Computed values

Q: What does optB88-vdW//r²SCAN+rVV10 give for the reaction Hf(OtBu)4 → Hf(OtBu)3* + OtBu* (Hf(OtBu)4 = tetrakis(tert-butoxo)hafnium) on clean, unfunctionalized surface of amorphous HfO2 (slab cell with a surface area of 1.19 nm²) (remark: not checked against measurements; one patch of a glass that a learned potential made)?
A: The reaction energy to the adsorbed products, relative to the separated reactants is -3.70 eV.

Task: estimate the r²SCAN+rVV10 result for the reaction C4H10N* + H2 → BuNH2 + H* at a full inhibitor layer of butylamine (bound by BuNH2 → C4H10N* + ½ H2; 5.9 per nm²) on bare Mo(110) (1.54 nm² cell) (remark: this method missed its lab check on layers' densities and losses).
Answer: reaction energy to the adsorbed products, relative to the separated reactants -0.33 eV, ΔE_rxn (separated reactants → separated products) 0.85 eV and desorption energy of the gaseous by-product 1.18 eV

Task: estimate the r²SCAN+rVV10 result for the reaction Cl* + RuO4 → RuO4Cl* (bound by one of its O in the place of that Cl) on Cl-covered α-cristobalite SiO2(101) (Cl coverage 4.9 nm⁻²) (slab cell with a surface area of 1.63 nm²) (remark: not checked against measurements).
Answer: reaction energy to the adsorbed products, relative to the separated reactants 0.22 eV

Q: What does r²SCAN+rVV10 give for the reaction Mo(NtBu)2(NMe2)2 → Mo(NtBu)2(NMe2)* + NMe2* (Mo(NtBu)2(NMe2)2 = bis(tert-butylimido)bis(dimethylamido)molybdenum) at a full inhibitor layer of aniline (bound by aniline → C6H6N* + ½ H2; 2.7 per nm²), less one molecule per cell, on bare W(110) surface (slab cell with a surface area of 1.48 nm²) (remark: not checked against measurements)?
A: The reaction energy to the adsorbed products, relative to the separated reactants is -1.36 eV.